First-principles data

GGA-PBEsol predicts that the (010) surface of PtNiGe$_2$ in P2$_1$/c, #14 (14.8 Å film) has a work function Φ of 4.7 eV.

DFT-LDA gives a (100) surface slab of WGeSi (about 8 Å thick) a work function Φ of 5.1 eV.